Compound & Space group & System & Theory & Remark & Aggregate compressional wave velocity V$_{P}$ [km/s] & S-wave velocity of the polycrystalline material [km/s] & θ$_{D}$ from the mean sound velocity [K] & measured \\
\hline
CaCu4Sb12 & Im-3 & - & PET-OMat-S (machine-learned potential) & - & 3.421 & 1.476 & 168.6 & - \\
Lu$_{4}$P$_{3}$Bi & Pm$\bar{3}$m & - & DFT-PBEsol & - & 4.203 & 2.514 & 293.4 & - \\
EuHg & Pm$\bar{3}$m & - & hybrid DFT (HSE06) & - & 2.400 & 1.382 & 145.7 & - \\
Co$_{2}$NiSn & P4/mmm & - & DFT-PBEsol & doubtful: it relaxed to a cell whose proportions differ from the given one's by over 8% & 5.582 & 2.919 & 419.9 & - \\
AgNi$_{4}$Sn & F$\bar{4}$3m & - & SevenNet-l3i5 (machine-learned potential) & - & 4.900 & 2.147 & 302.4 & - \\
MoPt3 & Pmmm & - & DFT-PBEsol & - & 5.075 & 2.738 & 369.5 & - \\
PdNi$_{2}$In & P4/mmm & - & DFT-PBEsol & - & 5.005 & 2.492 & 348.7 & - \\
RuNi$_{3}$Cu$_{4}$ & Cmm2 & - & DFT (r2SCAN) & - & 5.429 & 2.700 & 399.8 & - \\
ZnTe & - & - & MACE-MPA-0 (machine-learned potential) & - & 3.702 & 1.955 & 209.7 & longitudinal speed of sound 3.8 km/s (298 K), Debye temperature 223 K (zincblende, from elastic constants, low-temperature limit) \\
NaCaTlGe & F$\bar{4}$3m & - & PET-OMat-S (machine-learned potential) & - & 3.039 & 1.645 & 184.5 & - \\
Ag$_{3}$TlTiS$_{4}$ & P$\bar{4}$3m & - & PET-OMAD-S (machine-learned potential) & - & 2.992 & 0.845 & 98.42 & - \\
TiTaWCo & F$\bar{4}$3m & - & MACE-MPA-0 (machine-learned potential) & - & 4.975 & 2.450 & 330.6 & - \\
TaPt$_{2}$Ni & I4/mmm & - & DFT-PBEsol & - & 4.956 & 2.622 & 359.5 & - \\
CaMg$_{2}$S$_{3}$ & C2/m & - & DFT-PBEsol & - & 7.037 & 4.157 & 513.6 & - \\
Mn$_{3}$Si & Pm$\bar{3}$m & - & PET-OMat-S (machine-learned potential) & - & 5.356 & 3.154 & 458.9 & - \\
Sc4P3Bi & Pm-3m & - & DFT (r2SCAN) & - & 5.896 & 3.465 & 414.4 & - \\
Mg$_{2}$GdLi & I4/mmm & - & HSEsol & - & 3.663 & 1.875 & 215.8 & - \\
ErOH & F$\bar{4}$3m & - & MACE-MPA-0 (machine-learned potential) & doubtful: the cell is unstable against strain in DFT & 5.014 & 2.799 & 412.2 & - \\
Rb2KNF6 & Fm-3m & - & PET-MAD-S 1.6 (machine-learned potential) & - & 4.392 & 2.318 & 307.2 & - \\
TiPtPb & F$\bar{4}$3m & - & hybrid DFT (HSE06) & - & 4.165 & 2.051 & 250.6 & - \\
Cs$_{2}$NpCl$_{6}$ & Fm$\bar{3}$m & - & PET-OMat-S+D3(BJ) (machine-learned potential) & - & 2.264 & 1.225 & 126.9 & - \\
Co$_{2}$MnPd & P4/nmm & - & DFT-PBEsol & - & 5.621 & 3.014 & 440.0 & - \\
Co2MgSi & Fm-3m & - & PET-OMat-S (machine-learned potential) & - & 6.692 & 3.676 & 539.0 & - \\
Ba$_{3}$GeO & Pm$\bar{3}$m & with the lattice vectors of Ba$_{3}$SnO & DFT-PBEsol & - & 3.583 & 2.176 & 226.0 & - \\
TaNbCo$_{3}$Ni$_{3}$ & Amm2 & - & DFT-PBEsol & - & 6.047 & 3.203 & 469.7 & - \\
L12-ordered CoNi$_{3}$ & - & - & PET-OMat-S (machine-learned potential) & doubtful: the cell is unstable against strain in DFT & 5.908 & 3.235 & 485.9 & - \\
LiSbF$_{6}$ & Fm$\bar{3}$m & - & SevenNet-l3i5 (machine-learned potential) & - & 3.931 & 2.146 & 284.2 & - \\
Nb$_{2}$TaMo & Fm$\bar{3}$m & with the lattice vectors of Nb$_{2}$WMo & SevenNet-l3i5 (machine-learned potential) & - & 4.906 & 1.625 & 213.6 & - \\
KSnTa$_{2}$O$_{6}$ & Fm$\bar{3}$m & - & MACE-MPA-0 (machine-learned potential) & - & 6.008 & 3.214 & 451.8 & - \\
RuAg7 & I4/mmm & - & DFT-PBEsol & - & 4.036 & 1.806 & 239.6 & - \\
TiMo$_{15}$ & Pm$\bar{3}$m & - & DFT-PBEsol & - & 6.597 & 3.528 & 472.8 & - \\
Sc$_{2}$FeIr & P4/mmm & - & DFT-PBEsol & - & 5.160 & 2.785 & 370.9 & - \\